Computed values

r2SCAN+rVV10//rev-vdW-DF2 predicts that the reaction CH3C(O)2CHC(CH)O* + O* → CH3C(O)2CC(CH)O* + OH* on the Ru(10-15) surface (remark: not checked against measurements) has a reaction energy at infinite separation of the adsorbed species of 0.07 eV.
RPBE//rev-vdW-DF2 gives the step with initial state cyclo[CH(O)CHCHCHCH]* and final state CHCHCHCH(CH)O* on Mo (111) (remark: not checked against measurements) a reaction energy at infinite separation of the adsorbed species of 0.21 eV.
r2SCAN on r2SCAN+rVV10 geometries predicts that the reaction Si-O + H2O → Si-OH + H-O of one molecule with one Si-O bond in Si27C18O45H54 supercell representing low-k OSG (SiCOH) with 2 terminal methyls per 3 Si (attack at Si bearing 3 O and 1 C, leaving O attached to 2 Si with a bond angle of 140°, at one 1.64 Å bond selected for a low-energy product) (remark: the same calculation in r2SCAN+rVV10 missed its lab check on reaction energies; the glass is a bond-switching model) has an energy change on reaction, starting from the free gas and the gas-free glass (negative when favoured) of -0.33 eV.
optB88-vdW//rev-vdW-DF2 predicts that *CH3CH(CH3)OH → *CH3CH(CH3)O + *H over Rh(111) (remark: not checked against measurements) has a reaction energy at infinite separation of the adsorbed species of -0.26 eV.
rev-vdW-DF2 gives loss of one Cl atom from adsorbed Ta(CH3)3Cl2 to the surface, forming Ta(CH3)3Cl* and Cl*, on Al-terminated Al3Ta(110) (remark: this method puts whole depositions too far uphill; an adsorbed state has a lower form, perhaps behind a barrier) a reaction energy at infinite separation of the adsorbed species of -1.81 eV.
r2SCAN+rVV10 gives the reaction [C4H7O2]* + Mo(CO)6 → [C4H7O2]Mo(CO)5* + CO at a full inhibitor layer of butanoic acid (bound by nPrCOOH + OH* → C4H7O2* + H2O; 3.4 per nm²), less one molecule per cell, on amorphous SiO2 surface bearing 4.1 OH groups per nm² (slab cell with a surface area of 1.45 nm²) (remark: not checked against measurements; one patch of a glass that a learned potential made; the slab has a lower form) a reaction energy with the products still adsorbed, referenced to the separated reactants of 0.35 eV and an energy of the separated products relative to the separated reactants of 0.37 eV.
RPBE//rev-vdW-DF2 gives loss of one F atom from adsorbed SiH3F to the surface, forming SiH3* and F*, on Si-terminated NbSi2(10-12) (remark: not checked against measurements) a reaction energy at infinite separation of the adsorbed species of -0.04 eV.
RPBE//rev-vdW-DF2 gives the decomposition SiCl2F2* → SiCl2F* + F* over Si-terminated PtSi(011), indexed with b < a < c (remark: not checked against measurements) a reaction energy at infinite separation of the adsorbed species of -1.14 eV.
RPBE//r2SCAN+rVV10 gives the etch step (*Si)2(*SiH)SiF + HF(g) + H2O(g) → (*Si)2SiF2 + *SiH2 + H2O(g) (HF breaking the Si-Si dimer bond, with H2O as the proton's relay; doped with P; P in place of a subsurface Si, two bonds from the site) on silicon (100) surface in the 2×1 reconstruction with one hydrogen atom at each end of every dimer (1.18 nm² slab model) (remark: not checked against measurements; a state is metallic, and so sensitive to the k-mesh; for very heavy doping, and the dopant's effect is uncertain by about 0.1 eV) an energy of the separated products relative to the separated reactants of -0.80 eV, a reaction energy before product desorption (relative to isolated reactants) of -0.79 eV and a desorption energy E_des of the volatile product of -0.01 eV.
RPBE//rev-vdW-DF2 gives the reaction Ti(N(CH3)2)2(NH3)Cl2* → Ti(N(CH3)2)2(HCl)(NH2)Cl* on N/Ti-terminated TiN(100) (remark: this method puts whole depositions too far uphill) a reaction energy at infinite separation of the adsorbed species of 1.37 eV.
optB88-vdW//rev-vdW-DF2 predicts that HCO(ads) → CH(ads) + O(ads) on tetragonal MoSi2(110) (Mo/Si termination) (remark: not checked against measurements) has a reaction energy at infinite separation of the adsorbed species of -1.41 eV.
rev-vdW-DF2 predicts that *Ir(CH2CHCH2) → *Ir(CH2CCH2) + *H over Ir(111) (remark: this method puts whole depositions too far uphill) has a reaction energy at infinite separation of the adsorbed species of 0.36 eV.